DFT results

Crystal  Space group  Case  expt.  Theory  Remark  Result
Ba2 Cu1 Ir1  R3m, no. 160  substitutional Ag on the Cu site, 1 out of 7  -  MVS  -  DOS within ~0.4 eV of E_F 0.644 states/eV per atom
(010) As2 Ni3 Sb2 surface  P2_1/c, no. 14  slab thickness = 15.9 Å  -  r2SCAN+rVV10  -  DOS within ~0.2 eV of E_F 0.523 states/eV per atom
tetragonal scheelite bismuth orthovanadate  -  -  BiVO4 (C2/c): bulk modulus = 150 GPa  MACE-MPA-0+D3(BJ) (machine-learned potential)  -  bulk elastic modulus 136 GPa
H3 I3 N2  P2_1/m, no. 11  substitutional Ge on the N site (4-fold site), 1 out of 8  -  rVV10  doubtful: the moment doesn't fit the electron count, so bands are partly filled on this k-mesh  net spin magnetic moment per cell 0.556 μB; maximum local spin moment 0.129 μB
(110) Al5 Ir4 Rh1 surface  P4/mmm, no. 123  slab thickness = 8.5 Å  -  rMS-RPBEl  -  work function Φ 5.02 eV
C49 titanium disilicide  Cmcm, no. 63  -  -  DFT (LDA)  -  DOS within ~0.4 eV of E_F 0.293 states/eV per atom
HoCu2Si2  I4/mmm  -  -  DFT (r2SCAN)  -  total magnetic moment per atom 0.79 μB/atom
Fe4 Ga1 V1 W2  Pmmm, no. 47  -  -  PET-OMat-S (machine-learned potential)  -  V/N 12.8 A^3/atom
ordered Mg0.5Cd0.5Se  R-3m, no. 166  -  -  MACE-MPA-0 (machine-learned potential)  -  V/N 22.3 A^3/atom
Al4 Cu1 Ti1  I4/mmm, no. 139  -  -  optB88-vdW  -  DOS within ~0.4 eV of E_F 0.789 states/eV per atom
(101) Co2 Ir1 Ti3 surface  P4/mmm, no. 123  slab thickness = 8.4 Å  -  DFT (r2SCAN)  -  DOS within ~0.2 eV of E_F 0.613 states/eV per atom; spin polarisation near the Fermi level 43.37 %; maximum local spin moment 1.415 μB
Ge1 Si2 Ti3 Zr3  P-62m, no. 189  -  -  PBEsol+DMFT  -  calculated band gap 0.00 eV
Cu1 In1 Pd4  C2/m, no. 12  neutral Pd vacancy (next to 3 Cu, 2 In and 7 Pd), 36 atoms/cell  -  DFT (PBEsol)  -  DOS within ~0.4 eV of E_F 0.580 states/eV per atom
(11-20) C3 Si5 surface  P3m1, no. 156  slab thickness = 6.3 Å  -  hybrid DFT (HSE06)  -  electron affinity 4.62 eV
Zn8SeTe7  Pmm2  -  -  DFT (r2SCAN)  -  strong optical absorption onset E_onset at 10 μm⁻¹ 2.829 eV; R at 589 nm 26.78 %; refractive index at a wavelength of 589 nm 3.139
(10-10) Al3 Ni1 Ti2 surface  P6_3/mmc, no. 194  slab thickness = 8.8 Å  -  hybrid DFT (HSE06)  doubtful: it includes the strain energy of another functional's geometry  γ_surf 1.83 J/m²
Cu2ZnAl2  P2/c  -  -  DFT (PBEsol)  -  DOS within ~0.4 eV of E_F 0.233 states/eV per atom
(110) ordered GaP0.5Sb0.5 surface  I-42d, no. 122  slab thickness = 8.2 Å  -  hybrid DFT (HSE06)  -  calculated band gap 1.50 eV
(110) C2 Nb2 Ti1 surface  C2/c, no. 15  slab thickness = 4.4 Å  -  hybrid DFT (HSE06)  -  DOS within ~0.2 eV of E_F 0.297 states/eV per atom
YFeF6  Fm-3m  (001) surface, 8.2 Å film  -  DFT (r2SCAN)  -  calculated band gap 2.45 eV
As4 Ba3 Si2  C2/c, no. 15  -  -  PET-OMat-S (machine-learned potential)  -  formation enthalpy -0.79 eV/atom
Hf3 Se1  Cmcm, no. 63  substitutional Sn on the Hf site (15-fold site), 1 out of 18  -  optB88-vdW  -  DOS within ~0.4 eV of E_F 0.663 states/eV per atom
(110) Ag6 Sn2 Zn1 surface  Immm, no. 71  slab thickness = 8.5 Å  -  DFT (PBEsol)  doubtful  DOS within ~0.2 eV of E_F 0.357 states/eV per atom
Sn2Mo2S5Se3  Cm  sheet, 2 layers  -  HSE06+D3  -  calculated band gap 0.72 eV
Ba5 S6 Sn1  C2/m, no. 12  neutral Ar interstitial, 36-atom cell, chemical potentials of the pure elements  -  hybrid DFT (HSE06)  -  E_form 2.50 eV
Ba2Pd4SbS7  P1  far pair  -  optB86b-vdW  doubtful: it includes the strain energy of another functional's geometry  E(pair) − E(isolated defects) -1.161 eV
Mg2LaPd2  I4/mmm  -  -  PET-OMat-S (machine-learned potential)  without LO-TO splitting  maximum zone-center phonon frequency (no LO-TO splitting) 302 cm⁻¹
Ag3 Al2 Ni1 Ti6  I4mm, no. 107  -  -  DFT (r2SCAN)  -  formation enthalpy -0.13 eV/atom
La3Pt2Zn4  C2/m  neutral Zn vacancy (next to 1 Pt and 2 Zn), 27-atom cell  -  vdW-DF-cx  -  DOS within ~0.4 eV of E_F 0.738 states/eV per atom
(001) Al5 Ni2 surface  C2/c, no. 15  slab thickness = 16.5 Å  -  hybrid DFT (HSE06)  doubtful: it includes the strain energy of another functional's geometry  γ_surf 1.74 J/m²
(010) Cu1 Ge6 Y2 surface  Amm2, no. 38  slab thickness = 8.0 Å  -  DFT (PBEsol)  -  DOS within ~0.2 eV of E_F 0.379 states/eV per atom
(100) Ge2 Mn1 Ni1 Sr1 surface  I-4m2, no. 119  slab thickness = 8.3 Å  -  DFT (PBEsol)  -  mean distance to the closest neighbouring atom 2.497 Å; film thickness (nucleus to nucleus) 6.410 Å; minimum distance between any two atoms 2.293 Å